DFT results

beta-V2O5 by r2SCAN+rVV10 → conduction-band effective mass 1.18 mₑ
monoclinic Hg2UO4 (No. 10) by r2SCAN+rVV10 → conduction-band effective mass 3.99 mₑ
tetragonal BiOI (P4/nmm) by DFT (r2SCAN) → conduction-band effective mass 0.32 mₑ
InSnTeI (Pmn21) by DFT (r2SCAN) → conduction-band effective mass 0.24 mₑ
rhombohedral Pb2LuSbO6 (No. 146) by DFT (r2SCAN) → conduction-band effective mass 0.44 mₑ
orthorhombic NbOBr3 (No. 40) by r2SCAN+rVV10 → conduction-band effective mass 1.49 mₑ
trigonal Y4C2SeI2 (No. 164) by r2SCAN+rVV10 → conduction-band effective mass 0.41 mₑ
monoclinic LiSr2Fe2N3 (No. 15) by DFT (r2SCAN) → conduction-band effective mass 1.60 mₑ
LiSbS2 (P41212) by r2SCAN+rVV10 → conduction-band effective mass 0.36 mₑ
monoclinic LaAgSe2 (No. 14) by DFT (r2SCAN) → conduction-band effective mass 0.40 mₑ
cubic Bi2CdS4 (No. 227) by DFT (PBE) → conduction-band effective mass 0.18 mₑ
Cd(OH)Br (Pnma) by DFT (r2SCAN) → conduction-band effective mass 0.30 mₑ
triclinic HgCdV4O12 (No. 2) by DFT (r2SCAN) → conduction-band effective mass 4.62 mₑ
Bi2GeO5 (Cmc21) by DFT (r2SCAN) → conduction-band effective mass 0.56 mₑ
double perovskite Ba2YTaO6 (No. 225) by DFT (r2SCAN) → conduction-band effective mass 0.66 mₑ
monoclinic TaSe2Cl2 (No. 12) by r2SCAN+rVV10 → conduction-band effective mass 0.55 mₑ
orthorhombic KCuO (No. 62) by DFT (r2SCAN) → conduction-band effective mass 1.49 mₑ
orthorhombic AlSiP3 (No. 62) by DFT (r2SCAN) → conduction-band effective mass 0.31 mₑ
monoclinic BiBr3 (No. 12) by r2SCAN+D4 → conduction-band effective mass 0.78 mₑ
ScI3 (P63/mmc) by r2SCAN+rVV10 → conduction-band effective mass 0.98 mₑ
orthorhombic ordered Ge0.75Si0.25O2 (No. 65) by DFT (r2SCAN) → conduction-band effective mass 0.33 mₑ
orthorhombic YSeI (No. 59) by DFT (r2SCAN) → conduction-band effective mass 1.12 mₑ
rhombohedral ordered Ba0.5Sr0.5S (No. 166) by DFT (r2SCAN) → conduction-band effective mass 0.45 mₑ
cubic Hg3Se2Cl2 (No. 199) by r2SCAN+rVV10 → conduction-band effective mass 0.32 mₑ